{"compound": "amorphous In₂O₃", "system": "O atom (bonded to 4 In; 3.13 Å from the defect) (the lower in coupling of 2 such) at interstitial H (charge -1; as a hydroxyl; nearest metals In at 2.5 Å, In at 2.6 Å, In at 2.7 Å, In at 2.9 Å and In at 3.0 Å)", "method": "DFT (r2SCAN)", "remark": "such values missed their lab check; a learned potential made the glass; it may ionize in a larger cell; metals trap two of the electrons, and in HSE06 such forms are almost never as stable as charge +1", "quadrupole coupling C_Q of ¹⁷O [MHz]": -2.87, "field-gradient asymmetry η": 0.74}
{"compound": "β-Si₃N₄(0001) with a mixed termination of 6.0 NH₂ nm⁻² and 6.0 NH nm⁻²", "system": "etch step (*N)2Si(OH)2 + HF(g) → (*N)SiF(OH)2 + *NH (HF breaking the Si-N back bond; once the site has reacted with 1 H2O; the site also has a dative bond to *NH2), 1.50 nm² cell", "method": "HSE06-D3(BJ)//r²SCAN+rVV10", "remark": "includes the relief of any strain from the step before; other bonds change too", "theoretical gap of the thin slab with its surface states (with the products adsorbed) [eV]": 4.29}
{"compound": "RuSi", "space_group": "Pm-3m", "system": "In on Si's site", "method": "PBEsol on r²SCAN geometries", "remark": "not checked against measurements", "solution energy (against bulk In and bulk Si) [eV]": 2.18}
{"compound": "paraguanajuatite (Bi₂Se₃)", "system": "Y dopant on a Bi site", "method": "r²SCAN+rVV10 with HSE06 band edges", "remark": "this method missed its lab check", "only stable charge [e]": 0.00}
{"compound": "reaction Ru(chd)(CO)* → Ru(chd)* + CO* on Al/Ru-terminated RuAl(110)", "system": "chd: 1,3-cyclohexadiene", "method": "r²SCAN+rVV10//rev-vdW-DF2", "remark": "this method puts whole depositions too far uphill; the slab's lower magnetic state isn't used", "reaction energy (each species adsorbed separately) [eV]": 0.01}
{"compound": "polar orthorhombic (Pca21) Hf₀.₇₅Zr₀.₂₅O₂ with Ge on 6.25% of the cation sites", "system": "stress-free, one quasi-random Hf23Zr7Ge2O64 cell, uniform polarization reversal with the polar and spacer layers swapping roles", "method": "DFT (r2SCAN)", "remark": "the same calculation in r2SCAN+rVV10 missed its lab check; another path to the same state is lower; real films switch at far lower fields", "intrinsic coercive field from the path's steepest slope (forward) [MV/cm]": 10.0, "intrinsic coercive field from the path's steepest slope (backward) [MV/cm]": 9.5}
{"compound": "a single Cl adatom on monolayer WS2", "method": "rev-vdW-DF2", "remark": "the same calculation in r2SCAN+rVV10 missed its lab check on barriers", "hopping diffusion barrier in the easiest direction [eV]": 0.170}
{"compound": "the aqueous cleavage of the Zn-O bond of Zn(OH)(H2O)2-OIn(OH)2(H2O) (a cluster model of an oxide of In, Ga, Zn or Sn, such as IGZO or ITO) by HCl", "system": "3 further explicit waters, etchant at 1 mol/L, its parts already together, a path on which the metal first binds the new group", "method": "ωB97M-V/SMD//B3LYP-D4", "remark": "this method missed its lab check; the metal has fewer neighbors than in many solids, so may react far more easily than its film; the metal may hold too few waters; ωB97M-V's barriers on metals are below measured ones; forms with a further bridge, which can be much lower, were left out", "gas-phase electronic part of the Gibbs energy barrier at 25 °C [kJ/mol]": 69.2, "continuum solvation part of the Gibbs energy barrier at 25 °C [kJ/mol]": -23.9, "zero-point part of the Gibbs energy barrier at 25 °C [kJ/mol]": -3.5, "thermal enthalpy part of the Gibbs energy barrier at 25 °C [kJ/mol]": 0.0, "entropic (-TΔS) part of the Gibbs energy barrier at 25 °C [kJ/mol]": -0.5}